Computed values

Task: estimate the an optimally tuned hybrid (PBE-based, with a spin-orbit correction) result for InGeS3 (No. 162).
Answer: excess of the minimum direct energy gap over Eg as predicted by the optimally tuned hybrid 0.71 eV

Task: estimate the RPBE result for BeGa2GeN4 (No. 111) (compare: mixture).
Answer: V_RPBE 10.81 Å^3/atom and RPBE formation energy -0.339 eV atom⁻¹

Q: What does Slack's formula on r²SCAN's elastic constants give for K6NaGeVO8 (No. 4)?
A: The lattice thermal conductivity at 300 K from the Slack model is 0.6 W/(m·K).

Task: estimate the r2SCAN meta-GGA result for a (001)-oriented surface of MgZnSc6Ti8N16 (No. 16).
Answer: surface energy per unit area 1.36 J/m^2

Task: estimate the r2SCAN meta-GGA result for Sr4Ta3VO12 (No. 88).
Answer: modulus of rigidity (G) 88 GPa and Young's modulus of elasticity 224 GPa

Q: What does DFT (PBEsol) give for NiGe3 (No. 204)?
A: The volume is 17.6 Å^3/atom.

Q: What does r²SCAN+rVV10 give for K2RuOsO6 (R3)?
A: The largest atomic magnetic moment is 1.26 μB and the μ_0M_s is 0.00 T.

Task: estimate the r²SCAN+rVV10 result for Ge2Te3 (No. 148).
Answer: bulk elastic modulus 18 GPa

Task: estimate the r2SCAN meta-GGA result for Ti6Ga2O (No. 225).
Answer: net spin moment 0.00 μ_B/atom

Q: What does r²SCAN+U give for MgMn5O7F (R3m)?
A: The mass per unit volume is 4.46 g/cc and the formation energy ΔEcp relative to the most competing phases is 53 meV atom⁻¹.

Q: What does r2SCAN meta-GGA give for a (20-1)-oriented surface of Ga3Al3O8 (No. 8)?
A: The surface energy per unit area is 0.93 J/m^2.

Task: estimate the r²SCAN+U result for Li5Cu3Ti3GeO12 (P-1).
Answer: volume 9.9 Å^3/atom

Q: What does r²SCAN+rVV10 give for a (331)-oriented surface of TaIrSi (No. 216) (remark: may be polar)?
A: The surface energy per unit area is 3.00 J/m^2.

Q: What does r2SCAN meta-GGA give for MgTi2N3 (No. 164)?
A: The volume is 9.7 Å^3/atom.

Task: estimate the r2SCAN meta-GGA result for a (10-10)-oriented surface of Ba3Hf2TiS9 (No. 194).
Answer: surface energy per unit area 0.55 J/m^2

Q: What does r²SCAN+U give for NiCr2O7 (No. 4)?
A: The mass per unit volume is 3.05 g/cc and the formation energy ΔEcp relative to the most competing phases is 33 meV atom⁻¹.

Q: What does HSE06 hybrid DFT give for Ba2LaGaO5 (No. 14)?
A: The calculated Eg (direct) is 5.36 eV and the calculated band gap with SOC is 5.30 eV.

Q: What does r²SCAN+U give for AgCrVO3F3 (No. 19)?
A: The volume is 12.5 Å^3/atom.

Task: estimate the r²SCAN+rVV10 result for Cs7NbBi2Sb2 (No. 31) (temperature: 300).
Answer: highest principal lattice thermal conductivity (LTC) at 300 K from an r2SCAN phonon BTE calculation 0.22 W/(m·K), lattice contribution to the thermal conductivity at 300 K (directional average, single isotope per element, r2SCAN + BTE) 0.21 W/(m·K), relative weight of four-phonon processes in the scattering of heat-conducting phonons at 300 K (r2SCAN Boltzmann transport) 12.4 %, κ-weighted median phonon MFP (r2SCAN, BTE, 300 K) 12.3 nm, κL along a at 300 K (BTE, r2SCAN) 0.21 W/(m·K) and lattice thermal cond. κ_latt ∥ b (T = 300 K, r2SCAN, Boltzmann eq.) 0.22 W/(m·K)

Q: What does r2SCAN meta-GGA give for Be3CoS4 (No. 156) (remark: without scattering by spins)?
A: The κL along a at 300 K (BTE, r2SCAN) is 49.61 W/(m·K), the lattice thermal cond. κ_latt ∥ b (T = 300 K, r2SCAN, Boltzmann eq.) is 49.61 W/(m·K), the phonon thermal conductivity along the c axis at 300 K from r2SCAN Boltzmann transport calculations is 15.91 W/(m·K), the lattice contribution to the thermal conductivity at 300 K (directional average, single isotope per element, r2SCAN + BTE) is 39.85 W/(m·K) and the highest principal lattice thermal conductivity (LTC) at 300 K from an r2SCAN phonon BTE calculation is 49.61 W/(m·K).

Q: What does r2SCAN meta-GGA give for Sc3B4S (No. 166)?
A: The modulus of rigidity (G) is 146 GPa and the Young's modulus of elasticity is 338 GPa.

Q: What does r2SCAN meta-GGA give for Rb4Re2O9 (No. 1)?
A: The static dielectric constant ε0 is 6.2.

Q: What does r²SCAN+rVV10 give for the (100) surface of CdSb2 (I4122)?
A: The surface energy per unit area is 0.54 J/m^2.

Q: What does r2SCAN meta-GGA give for Pb6ZrO8 (No. 14)?
A: The heat of formation is -1.70 eV atom⁻¹.